DFT results

Task: estimate the DFT (LDA) result for SnSi7 (P-43m) (-0.5% biaxial strain in the (001) plane).
Answer: lowest zone-center optical phonon frequency (negative if imaginary) 89.93 cm-1

Task: estimate the MACE-MPA-0 (machine-learned potential) result for W3Pt2Al4 (C222).
Answer: lowest zone-center optical phonon frequency (negative if imaginary) -83.33 cm-1

Q: What does PET-OMat-S (machine-learned potential) give for Cu5S3Se2 (R3m)?
A: The lowest zone-center optical phonon frequency (negative if imaginary) is 29.34 cm-1.

Task: estimate the Stillinger-Weber (force field) result for ordered Zn0.5Hg0.5Te (R3m) ((0001)-plane biaxial strain: +2%, cell clamped out of plane).
Answer: lowest zone-center optical phonon frequency (negative if imaginary) 45.13 cm-1

Q: What does rVV10 give for GeSc4Te7 (P-3m1)?
A: The lowest zone-center optical phonon frequency (negative if imaginary) is 16.22 cm-1.

Q: What does PBEsol+D3(BJ) give for ZnO (F-43m) (-1% biaxial strain in the (111) plane)?
A: The lowest zone-center optical phonon frequency (negative if imaginary) is 413.0 cm-1.

Q: What does SevenNet-l3i5 (machine-learned potential) give for IrCoNi2Si8 (P2/m)?
A: The lowest zone-center optical phonon frequency (negative if imaginary) is 59.01 cm-1.

Q: What does MACE-MPA-0 (machine-learned potential) give for NiRhCuAl (F-43m)?
A: The lowest zone-center optical phonon frequency (negative if imaginary) is 141.0 cm-1.

Q: What does rev-vdW-DF2 give for MoSSe (P-6m2)?
A: The lowest zone-center optical phonon frequency (negative if imaginary) is 24.94 cm-1.

Task: estimate the GFN1-xTB (tight binding) result for B2NP (R3m) ((0001) biaxial strain, ε = +3%).
Answer: lowest zone-center optical phonon frequency (negative if imaginary) 279.4 cm-1

Task: estimate the DFT-PBE result for potassium tetrabromoplatinate(II) (P4/mmm) ((001) biaxial strain, ε = +2.4%).
Answer: lowest zone-center optical phonon frequency (negative if imaginary) 39.19 cm-1

Q: What does DFT-PBEsol give for SnGe2O6 (C222)?
A: The lowest zone-center optical phonon frequency (negative if imaginary) is -114.6 cm-1.

Q: What does DFT (LDA) give for ordered Mg0.5Zn0.5Se (R3m) ((0001)-plane biaxial strain: +1.5%, cell clamped out of plane)?
A: The lowest zone-center optical phonon frequency (negative if imaginary) is 52.92 cm-1.

Q: What does SevenNet-l3i5+D3(BJ) (machine-learned potential) give for ordered Zr0.25Hf0.75O2 (C222)?
A: The lowest zone-center optical phonon frequency (negative if imaginary) is 97.43 cm-1.

Task: estimate the DFT-PBEsol result for cesium chloride (P63/mmc).
Answer: lowest zone-center optical phonon frequency (negative if imaginary) 30.12 cm-1, mean electronic dielectric constant ε_∞ 2.161, mean long-wavelength refractive index 1.470 and birefringence Δn (n_e − n_o) 0.047
As measured, CsCl (CsCl type, Pm-3m) has an electronic permittivity of 2.6 (infrared reflectivity oscillator fit). As measured, CsCl (cubic, Pm-3m) has a refractive index of 1.606 (single crystal, at 10000 nm, 298 K).

Q: What does DFT-PBEsol give for SnGe4SiN8 (R3m)?
A: The lowest zone-center optical phonon frequency (negative if imaginary) is 149.0 cm-1, the mean electronic dielectric constant ε_∞ is 6.931 and the mean long-wavelength refractive index is 2.633.

Task: estimate the bond-order (force field) result for ZnCd3Te4 (P-43m) (-1.2% uniaxial strain along [110]).
Answer: lowest zone-center optical phonon frequency (negative if imaginary) 71.14 cm-1

Q: What does DFT-PBEsol give for Mg3ZnSe4 (Cmmm)?
A: The lowest zone-center optical phonon frequency (negative if imaginary) is 46.02 cm-1.

Q: What does SevenNet-l3i5 (machine-learned potential) give for GeTaCSn (P3m1)?
A: The lowest zone-center optical phonon frequency (negative if imaginary) is 55.05 cm-1.

Q: What does PET-OMAD-S (machine-learned potential) give for a sheet of molybdenum diselenide (uniaxially strained in-plane by +2%, normal to a shortest lattice vector)?
A: The lowest zone-center optical phonon frequency (negative if imaginary) is 161.1 cm-1.

Q: What does DFT (LDA) give for Pb3Si (R3m)?
A: The lowest zone-center optical phonon frequency (negative if imaginary) is 25.91 cm-1.

Task: estimate the WC result for Heusler TaRu2Al (Fm-3m) (15 GPa).
Answer: lowest zone-center optical phonon frequency (negative if imaginary) 195.3 cm-1

Q: What does SevenNet-0 (machine-learned potential) give for La2MoFeSn2 (P-4m2)?
A: The lowest zone-center optical phonon frequency (negative if imaginary) is -43.09 cm-1.

Task: estimate the DFT-PBEsol result for BaSrZr2O6 (Pmm2).
Answer: lowest zone-center optical phonon frequency (negative if imaginary) 45.90 cm-1

Task: estimate the MACE-MPA-0 (machine-learned potential) result for Ga2PN (P-4m2).
Answer: lowest zone-center optical phonon frequency (negative if imaginary) 108.4 cm-1

Task: estimate the r²SCAN+rVV10 result for InGa3TeSe3 (P3m1) ((0001)-plane biaxial strain: +1.5%, cell clamped out of plane).
Answer: lowest zone-center optical phonon frequency (negative if imaginary) 16.70 cm-1

Q: What does GFN1-xTB (tight binding) give for Ti4CN3 (Pmmm)?
A: The lowest zone-center optical phonon frequency (negative if imaginary) is 93.83 cm-1.

Q: What does PET-OMat-S (machine-learned potential) give for W2NiPt (Pmm2)?
A: The lowest zone-center optical phonon frequency (negative if imaginary) is 73.22 cm-1.

Q: What does PET-OMat-S (machine-learned potential) give for CoAgAlSb (Pmn21)?
A: The lowest zone-center optical phonon frequency (negative if imaginary) is 29.07 cm-1.

Q: What does MACE-MPA-0+D3(BJ) (machine-learned potential) give for VFeSb (F-43m)?
A: The lowest zone-center optical phonon frequency (negative if imaginary) is 198.8 cm-1.

Q: What does MACE-MPA-0 (machine-learned potential) give for a sheet of TaWS4?
A: The lowest zone-center optical phonon frequency (negative if imaginary) is 78.38 cm-1.

Q: What does DFT (LDA) give for Ba2AgSb (Fm-3m)?
A: The lowest zone-center optical phonon frequency (negative if imaginary) is 57.31 cm-1.